Computed values

cobalt (No. 225) ([111] tensile deformation with full transverse and shear relaxation) was studied in DFT (PBEsol) (remark: past the first instability in PBEsol), where its distance between the Co-Co neighbours that the load stretches most (at 12.5% tensile strain) equals 2.647 Å, its distance between the Co-Co neighbours that the load stretches most (at 15% tensile strain) equals 2.688 Å, its distance between the Co-Co neighbours that the load stretches most (at 17.5% tensile strain) equals 2.729 Å, its distance between the Co-Co neighbours that the load stretches most (at 20% tensile strain) equals 2.771 Å, its distance between the Co-Co neighbours that the load stretches most (at 22.5% tensile strain) equals 2.813 Å and its distance between the Co-Co neighbours that the load stretches most (at 25% tensile strain) equals 2.855 Å.